| Compound | Symmetry | Case | Theory | Remark | Result |
|---|---|---|---|---|---|
| non-crystalline In–Ga–Zn oxide with [In]:[Ga]:[Zn] = 4:2:3 | - | H atom (neighbours Ga at 1.64 Å (which has 3 O), In at 1.92 Å (5 O); nearest O at 2.66 and 2.77 Å) at an O vacancy holding one H (charge +1; as H on metal; the missing O was bonded to 2 In and 1 Ga; nearest metals Ga at 1.6 Å, In at 2.1 Å, In at 2.9 Å, In at 3.1 Å and Ga at 3.2 Å) | HSE06 on r²SCAN geometries | such values missed their lab check, which had only other elements; a learned potential made the glass | ²H quadrupolar coupling constant (C_Q) 0.079 MHz; η (EFG) 0.20 |
| the aqueous cleavage of the Si-N bond of Si(NHSiH3)3-NH2 (a cluster model of silicon nitride) by two HF | - | 3 further explicit waters, etchant at 1 mol/L, its parts already together, associative path | ωB97M-V/SMD//B3LYP-D4 | this method missed its lab check | Gibbs energy change ΔG for forming the prereaction complex from the separated reactants at 25 °C -11.7 kJ mol⁻¹; activation free energy from the separated reactants to the first transition state (Si–F bond formation) at 25 °C 14.1 kJ mol⁻¹; Gibbs free energy of the intermediate (adduct) relative to the separated reactants at 25 °C -36.5 kJ mol⁻¹; free energy of the second transition state (Si–N bond breaking) relative to the isolated reactants at 25 °C -20.6 kJ mol⁻¹; G(product complex) − G(separated reactants) at 25 °C -94.4 kJ mol⁻¹ |
| a-SiO2 with an OH site density of 4.1 sites/nm² | - | reaction O-H* + RuCp2 → O-Ru(C5H5)* + CpH (RuCp2 = bis(cyclopentadienyl)ruthenium) at a full inhibitor layer of butylphosphonic acid (bound by BuPO3H2 + OH* → PC4H10O3* + H2O; 3.4 per nm²), less one molecule per cell,, 1.45 nm² cell | optB88-vdW//r²SCAN+rVV10 | not checked against measurements; one patch of a glass that a learned potential made; the separated products may be too high; the slab has a lower form | reaction energy from the separated reactants to the separated products 1.64 eV |
| CaF2 | Fm-3m | Zr on Ca's site, with the pure elements as reservoirs | HSE | a hybrid suits this metal reservoir poorly; not checked against measurements | defect formation enthalpy with the Fermi energy at midgap -0.38 eV; defect charge state q (EF at midgap) 2 e; formation energy at the VBM for charge state +2 -9.83 eV; formation energy at the VBM for charge state +1 -3.62 eV; formation energy at the VBM for charge state 0 3.99 eV |
| elementary step B2* → 2B* on the Ru(0001) surface | - | - | r²SCAN+rVV10//rev-vdW-DF2 | the same calculation in rev-vdW-DF2 missed its lab check | reaction barrier measured from the adsorbed reactant 0.68 eV |
| non-crystalline In–Ga–Zn oxide with [In]:[Ga]:[Zn] = 3:1:2 | - | Zn atom (bonded to 6 O; 3.42 Å from the defect) at interstitial H (charge +1; as a hydroxyl; nearest metals Zn at 2.5 Å, In at 2.7 Å, Ga at 2.8 Å, Ga at 3.0 Å and In at 3.1 Å) | HSE06 on r²SCAN geometries | such values missed their lab check; a learned potential made the glass; the structure isn't a minimum in HSE06 | electric quadrupole interaction constant C_Q(⁶⁷Zn) 15.7 MHz |
| CHCHCHCHCHCH2CHC(a) → CHCHCHCHCHCHCHC(a) + H(a) on the Al-terminated (001) face of θ-CuAl2 | - | - | r²SCAN+rVV10//rev-vdW-DF2 | not checked against measurements | reaction energy with each species adsorbed separately 0.37 eV |
| OH-covered monoclinic HfO2(-111) (2.3 terminal OH nm⁻², 2.3 bridging OH nm⁻²) | - | band of the rock of CH3 bonded to C (mixed with the C-C stretch of CH3 bonded to C; the lower in wavenumber of 2 such; one mode per cell) at the reacting site after the step OH* + EtSH → SEt* + H2O, 1.3 nm² cell | r²SCAN+rVV10 | not checked against measurements; the product may have lower forms | out-of-plane IR intensity per cell 0.6 km/mol |